At the DFT-HSE06 level, (In, La)-codoped w-AlN with In on 12.5% and La on 12.5% of cation sites (zero external stress, random alloy modelled by one Al36In6La6N48 SQS, no domain walls) (remark: the same calculation in r2SCAN+rVV10 missed its lab check) shows a piezoelectric charge constant d33 of 7.7 pm/V, a piezoelectric charge constant d31 of -3.4 pm/V, a piezoelectric charge constant d15 of -6.1 pm/V and a piezoelectric strain coefficient d33,f of a laterally clamped film, along c of 5.21 pm/V.
According to DFT (LDA), wurtzite AlN with substitutional Ca (2.08% of cations) and substitutional O (2.08% of anions) (zero external stress, random alloy modelled by one Al47CaN47O SQS, no domain walls) (remark: the same calculation in r2SCAN+rVV10 missed its lab check) has a piezoelectric charge constant d33 of 6.5 pm/V, a piezoelectric charge constant d31 of -2.7 pm/V, a piezoelectric charge constant d15 of -3.3 pm/V and a piezoelectric strain coefficient d33,f of a laterally clamped film, along c of 4.79 pm/V.
According to DFT-r2SCAN, polar orthorhombic (Pca21) Hf0.25Zr0.75O2 with Ce on 6.25% of the cation sites (stress-free, one Zr23Hf7Ce2O64 SQS, monodomain, 1 = long axis, 3 = polarization direction with fluorite as the nonpolar reference) (remark: not checked against measurements) has a piezoelectric charge constant d33 of -2.1 pm/V, a piezoelectric charge constant d31 of -3.7 pm/V, a piezoelectric charge constant d32 of -2.7 pm/V, a piezoelectric charge constant d15 of -3.3 pm/V, a piezoelectric charge constant d24 of 8.2 pm/V and a piezoelectric strain coefficient d33,f of a laterally clamped film, along c of -4.05 pm/V.
According to r2SCAN+rVV10, polar orthorhombic (Pca21) Hf0.25Zr0.75O2 with Ge on 3.12% of the cation sites (stress-free, one quasi-random Zr24Hf7GeO64 cell, single domain, axis 1 the long one and 3 along the polarization as counted from fluorite) (remark: not checked against measurements) has a piezoelectric charge constant d33 of -2.5 pm/V, a piezoelectric charge constant d31 of -3.7 pm/V, a piezoelectric charge constant d32 of -2.7 pm/V, a piezoelectric charge constant d15 of -3.8 pm/V, a piezoelectric charge constant d24 of 9.1 pm/V and a piezoelectric strain coefficient d33,f of a laterally clamped film, along c of -4.37 pm/V.
According to r2SCAN+rVV10, (Zn, Ge)-codoped w-AlN with Zn on 8.33% and Ge on 8.33% of cation sites (zero external stress, random alloy modelled by one Al40Zn4Ge4N48 SQS, no domain walls) (remark: this method missed its lab check) has a piezoelectric charge constant d33 of 4.8 pm/V, a piezoelectric charge constant d31 of -2.0 pm/V, a piezoelectric charge constant d15 of -2.9 pm/V and a piezoelectric strain coefficient d33,f of a laterally clamped film, along c of 3.64 pm/V.
At the r2SCAN+rVV10 level, ZnO (wurtzite), Cd content 8.33% of cation sites (zero external stress, random alloy modelled by one Zn44Cd4O48 SQS, no domain walls) (remark: this method missed its lab check) shows a piezoelectric charge constant d33 of 14.5 pm/V, a piezoelectric charge constant d31 of -7.1 pm/V, a piezoelectric charge constant d15 of -15.7 pm/V and a piezoelectric strain coefficient d33,f of a laterally clamped film, along c of 6.55 pm/V.
According to r2SCAN+rVV10, cation-codoped polar orthorhombic Hf0.5Zr0.5O2 containing La (12.5% of cation sites) and Nb (12.5% of cation sites) (stress-free, one Hf12Zr12La4Nb4O64 SQS, monodomain, 1 = long axis, 3 = polarization direction with fluorite as the nonpolar reference) (remark: not checked against measurements; uncertain, as one strain is very soft; linear only in small strains) has a piezoelectric charge constant d33 of -11.8 pm/V, a piezoelectric charge constant d31 of -18.0 pm/V, a piezoelectric charge constant d32 of 0.5 pm/V, a piezoelectric charge constant d15 of -5.7 pm/V and a piezoelectric charge constant d24 of 12.8 pm/V.
According to DFT-PBEsol, wurtzite GaN with Hf on 6.25% of the cation sites and compensating vacancies on 2.08% of the cation sites (stress-free, one quasi-random Ga44Hf3N48 cell, single domain) (remark: the same calculation in r2SCAN+rVV10 missed its lab check) has a piezoelectric charge constant d33 of 3.6 pm/V, a piezoelectric charge constant d31 of -1.7 pm/V, a piezoelectric charge constant d15 of -3.5 pm/V and a piezoelectric strain coefficient d33,f of a laterally clamped film, along c of 2.67 pm/V.
At the DFT-HSE06 level, (Mg, Ta)-codoped w-GaN with Mg on 4.17% and Ta on 2.08% of cation sites (zero external stress, random alloy modelled by one Ga45Mg2TaN48 SQS, no domain walls) (remark: the same calculation in r2SCAN+rVV10 missed its lab check) shows a piezoelectric charge constant d33 of 3.0 pm/V, a piezoelectric charge constant d31 of -1.5 pm/V, a piezoelectric charge constant d15 of -3.0 pm/V and a piezoelectric strain coefficient d33,f of a laterally clamped film, along c of 2.22 pm/V.
According to DFT-HSE06, polar orthorhombic (Pca21) Hf0.5Zr0.5O2 with Co on 9.38% of the cation sites and compensating vacancies on 4.69% of the O sites (stress-free, one quasi-random Zr15Hf14Co3O61 cell, single domain, axis 1 the long one and 3 along the polarization as counted from fluorite) (remark: not checked against measurements) has a piezoelectric charge constant d33 of -1.2 pm/V, a piezoelectric charge constant d31 of 2.4 pm/V, a piezoelectric charge constant d32 of -2.7 pm/V, a piezoelectric charge constant d15 of 4.5 pm/V, a piezoelectric charge constant d24 of 15.1 pm/V and a piezoelectric strain coefficient d33,f of a laterally clamped film, along c of -1.51 pm/V.
At the DFT-PBEsol level, wurtzite Al0.67Sc0.33N with substitutional Si (8.33% of cations) and substitutional C (8.33% of anions) (zero external stress, random alloy modelled by one Al28Sc16Si4C4N44 SQS, no domain walls) (remark: the same calculation in r2SCAN+rVV10 missed its lab check) shows a piezoelectric charge constant d33 of 30.2 pm/V, a piezoelectric charge constant d31 of -10.5 pm/V, a piezoelectric charge constant d15 of -2.2 pm/V and a piezoelectric strain coefficient d33,f of a laterally clamped film, along c of 15.78 pm/V.
According to DFT-HSE06, Pca2₁ HfO2 with 6.25% Al on cation sites and 3.12% F on anion sites (stress-free, one Hf30Al2O62F2 SQS, monodomain, 1 = long axis, 3 = polarization direction with fluorite as the nonpolar reference) (remark: not checked against measurements) has a piezoelectric charge constant d33 of -1.9 pm/V, a piezoelectric charge constant d31 of -7.5 pm/V, a piezoelectric charge constant d32 of -0.8 pm/V, a piezoelectric charge constant d15 of -9.6 pm/V, a piezoelectric charge constant d24 of 6.5 pm/V and a piezoelectric strain coefficient d33,f of a laterally clamped film, along c of -3.70 pm/V.